Computed values

With PBEsol, we obtain for ZnRu2V in Fm-3m, no. 225 a density of states within about 0.2 eV of the Fermi level of 0.921 states/eV per atom, a mean Fermi velocity of 3.212 10⁵ m/s, a shear modulus (Hill average) of 88.64 GPa, a Young's modulus (Hill average) of 238.2 GPa, an elastic constant C11 of 325.1 GPa and an elastic constant C12 of 218.3 GPa.

With LDA, we obtain for Ga2GeS5 in Cmcm, no. 63 (remark: doubtful: it includes the strain energy of another functional's geometry) an energy of formation of -0.39 eV per atom.